With DFT-HSE06, we obtain for the F_i–v_Ge pair in germanium (at the measured lattice, charge -1, spin 1, about Cs symmetry, nucleus: Ge with 4 Ge at 2.45 Å, 2.45 Å from the atom with the most spin, mean of 2 alike) (remark: the ground state is unsure; probably depends on the cell's size; the isotropic part lacks core polarization) an isotropic ⁷³Ge hyperfine constant of -5.54 MHz and a ⁷³Ge axial hyperfine parameter b (defined by A∥ = a + 2b) of -1.15 MHz.